[HISS] In3P2As (space group Pmn21): computed bandgap = 1.26 eV
[PBEsol] WNiP (space group P-62m) (remark: doubtful: the average over energy may be far from the value at the Fermi level itself, and can even change the other way): DOS within ~0.2 eV of EF = 0.684 states/eV per atom